DFT (r2SCAN) gives CdAlAsSe (R3m) a crystallographic density Dx of 4.79 g/cm^3, an energy above the lowest-energy combination of other phases of 15 meV per atom and a cohesive energy of 3.20 eV atom⁻¹.
DFT (r2SCAN) predicts that Y5In2O2 (Imma) has a crystallographic density Dx of 5.50 g/cm^3, an energy above the lowest-energy combination of other phases of 81 meV per atom, a cohesive energy of 5.14 eV atom⁻¹ and a DOS at EF of 0.44 per eV per atom.
DFT (r2SCAN) predicts that Y3Zr5N8 (R-3m) has a crystallographic density Dx of 6.74 g/cm^3, an energy above the lowest-energy combination of other phases of 15 meV per atom, a cohesive energy of 6.89 eV atom⁻¹ and a DOS at EF of 0.23 per eV per atom.
DFT (r2SCAN) predicts that SiTe (R3m) has a crystallographic density Dx of 5.11 g/cm^3, an energy above the lowest-energy combination of other phases of 366 meV per atom and a cohesive energy of 3.20 eV atom⁻¹.
DFT (r2SCAN) gives Sb2O3 (Fd-3m) a crystallographic density Dx of 5.37 g/cm^3 and a cohesive energy of 4.13 eV atom⁻¹. In experiments on it, the density is 5.5 g/cm³ (senarmontite, specific gravity of mineral). In experiments on Sb2O3 (phase not stated), the cohesive energy is 4.0547 eV per atom (0 K).
DFT (r2SCAN) gives SrPdCu (Pnma) a crystallographic density Dx of 6.74 g/cm^3, an energy above the lowest-energy combination of other phases of 66 meV per atom, a cohesive energy of 3.60 eV atom⁻¹ and a DOS at EF of 0.35 per eV per atom.
r2SCAN+rVV10 predicts that LiBiS2 (I41/amd) has a crystallographic density Dx of 5.46 g/cm^3, an energy above the lowest-energy combination of other phases of 13 meV per atom and a cohesive energy of 3.43 eV atom⁻¹.
DFT (r2SCAN) gives RhSi29N40 (Pm) a crystallographic density Dx of 3.34 g/cm^3, an energy above the lowest-energy combination of other phases of 64 meV per atom and a cohesive energy of 5.92 eV atom⁻¹.
DFT (r2SCAN) predicts that LaNiAs (P63/mmc) has a crystallographic density Dx of 7.33 g/cm^3, an energy above the lowest-energy combination of other phases of 55 meV per atom, a cohesive energy of 4.99 eV atom⁻¹ and a DOS at EF of 0.37 per eV per atom.
DFT-PBEsol predicts that GaSiO3 (P-31m) has a crystallographic density Dx of 4.22 g/cm^3 and an energy above the lowest-energy combination of other phases of 11 meV per atom.
DFT (r2SCAN) gives foordite (SnNb2O6) a crystallographic density Dx of 5.67 g/cm^3, an energy above the lowest-energy combination of other phases of -29 meV per atom and a cohesive energy of 6.27 eV atom⁻¹.
r2SCAN+rVV10 gives Ca5Al2Sb6 (Pbam) a crystallographic density Dx of 4.35 g/cm^3, an energy above the lowest-energy combination of other phases of -20 meV per atom and a cohesive energy of 3.66 eV atom⁻¹. Measurements on Ca5Al2Sb6 (Pbam) find a density of 4.31 g/cm³ (theoretical density from unit cell).
DFT-PBEsol gives Cr3Si (Pm-3n) a crystallographic density Dx of 6.87 g/cm^3, an energy above the lowest-energy combination of other phases of -155 meV per atom and a DOS at EF of 0.65 per eV per atom. Experimentally, Cr3Si (Pm-3n) has a density of 6.52 g/cm³ (A15, pycnometric).
DFT (r2SCAN) gives Ti15PtSi16 (Cm) a crystallographic density Dx of 4.80 g/cm^3, an energy above the lowest-energy combination of other phases of 62 meV per atom, a cohesive energy of 5.44 eV atom⁻¹ and a DOS at EF of 0.39 per eV per atom.
r2SCAN+rVV10 predicts that ScVSi (P4/nmm) has a crystallographic density Dx of 4.17 g/cm^3, an energy above the lowest-energy combination of other phases of 7 meV per atom, a cohesive energy of 5.35 eV atom⁻¹ and a DOS at EF of 0.50 per eV per atom.
r2SCAN+rVV10 gives VIn31P32 (P-43m) a crystallographic density Dx of 4.71 g/cm^3, an energy above the lowest-energy combination of other phases of 23 meV per atom and a cohesive energy of 3.48 eV atom⁻¹.
DFT (r2SCAN) predicts that ScHf3Si4 (Pm) has a crystallographic density Dx of 8.40 g/cm^3, an energy above the lowest-energy combination of other phases of 12 meV per atom, a cohesive energy of 6.10 eV atom⁻¹ and a DOS at EF of 0.41 per eV per atom.
r2SCAN+rVV10 predicts that SrGd2O4 (Pnma) has a crystallographic density Dx of 7.42 g/cm^3, an energy above the lowest-energy combination of other phases of -12 meV per atom and a cohesive energy of 6.71 eV atom⁻¹.
r2SCAN+rVV10 predicts that wurtzite-derived orthorhombic ZnSnN2 (Pna21) has a crystallographic density Dx of 6.59 g/cm^3, an energy above the lowest-energy combination of other phases of -107 meV per atom and a cohesive energy of 3.84 eV atom⁻¹.
DFT (r2SCAN) gives Zr2PbC MAX phase a crystallographic density Dx of 8.93 g/cm^3, an energy above the lowest-energy combination of other phases of -37 meV per atom, a cohesive energy of 6.25 eV atom⁻¹ and a DOS at EF of 0.41 per eV per atom. In the lab, it shows a density of 9.2 g/cm³ (M2AX (211 MAX phase), theoretical density from lattice parameters).
r2SCAN+rVV10 predicts that HgBeSe2 (I-42d) has a crystallographic density Dx of 6.92 g/cm^3, an energy above the lowest-energy combination of other phases of 31 meV per atom and a cohesive energy of 3.08 eV atom⁻¹.
DFT (r2SCAN) gives Ag2BeSiSe4 (I-4) a crystallographic density Dx of 5.29 g/cm^3, an energy above the lowest-energy combination of other phases of 15 meV per atom and a cohesive energy of 3.52 eV atom⁻¹.
r2SCAN+rVV10 gives TaIr2Te2 (Pbam) a crystallographic density Dx of 12.66 g/cm^3, an energy above the lowest-energy combination of other phases of 144 meV per atom, a cohesive energy of 6.12 eV atom⁻¹ and a DOS at EF of 0.45 per eV per atom.
DFT (r2SCAN) predicts that Ti4N (Pm-3m) has a crystallographic density Dx of 4.75 g/cm^3, an energy above the lowest-energy combination of other phases of 58 meV per atom, a cohesive energy of 5.52 eV atom⁻¹ and a DOS at EF of 0.64 per eV per atom.
DFT (r2SCAN) predicts that Nb7Ga24Sb (P4/mmm) has a crystallographic density Dx of 7.83 g/cm^3, an energy above the lowest-energy combination of other phases of 135 meV per atom, a cohesive energy of 3.80 eV atom⁻¹ and a DOS at EF of 0.28 per eV per atom.
r2SCAN+rVV10 predicts that Sc5GeS4 (I4/m) has a crystallographic density Dx of 3.88 g/cm^3, an energy above the lowest-energy combination of other phases of 4 meV per atom, a cohesive energy of 5.69 eV atom⁻¹ and a DOS at EF of 0.40 per eV per atom.
DFT (r2SCAN) predicts that HoFe4P2 (P42/mnm) has a crystallographic density Dx of 7.78 g/cm^3, an energy above the lowest-energy combination of other phases of 29 meV per atom and a DOS at EF of 0.51 per eV per atom.
r2SCAN+rVV10 predicts that Ho5Sb4Se (I4/m) has a crystallographic density Dx of 8.35 g/cm^3, an energy above the lowest-energy combination of other phases of 0 meV per atom and a DOS at EF of 0.20 per eV per atom.
DFT (r2SCAN) predicts that Ru4Ir3 (R-3m) has a crystallographic density Dx of 16.87 g/cm^3, an energy above the lowest-energy combination of other phases of 32 meV per atom, a cohesive energy of 6.66 eV atom⁻¹ and a DOS at EF of 0.89 per eV per atom.
DFT (r2SCAN) gives Ir4BeAl3 (P4/mmm) a crystallographic density Dx of 13.97 g/cm^3, an energy above the lowest-energy combination of other phases of 0 meV per atom, a cohesive energy of 6.35 eV atom⁻¹ and a DOS at EF of 0.12 per eV per atom.
DFT (r2SCAN) predicts that Li3Nd2(BO3)3 (P21/c) has a crystallographic density Dx of 4.61 g/cm^3 and an energy above the lowest-energy combination of other phases of -1 meV per atom.
r2SCAN+rVV10 gives Sr4As2O (I4/mmm) a crystallographic density Dx of 4.52 g/cm^3, an energy above the lowest-energy combination of other phases of -44 meV per atom and a cohesive energy of 4.27 eV atom⁻¹.